[PBEsol] BaMnOsO₆ [#149], spins 120° spiral: net magnetization = 0.00 μB per atom
[PBEsol] Ti2Co [I4/mmm], -1.2% uniaxial strain along [110] (remark: doubtful): net magnetization = 0.06 μB per atom
[PBEsol] L21 TiCo₂Al: net magnetization = 0.24 μB per atom; vs experiment: saturation moment per atom 0.185 μB (L2_1 Heusler)
[AM05] Fe₈Co₄SiGe₃ [#215]: net magnetization = 1.24 μB per atom